DFT results

## BiTiO$_{3}$ (R3m), 2.5 GPa
DFT (PBEsol) results
DOS within ~0.2 eV of E$_{F}$: 0.553 states/eV per atom